Computed values

formula  space group  method  electronic density of states near the Fermi level (within about 0.4 eV) [states/eV per atom]  modulus of rigidity (Hill average) [GPa]  Hill Young's modulus E_H [GPa]  Γ-point frequency of the computational cell's topmost phonon branch [1/cm]  formation energy referenced to the F-43m phases of MgLaCuZn and MgLaAuZn [meV/atom]  Poisson's ratio ν_H in the Hill approximation
Mg3La3CuAu2Zn3  Imm2  PBEsol  0.535  22.11  59.79  203.3  1.778  0.352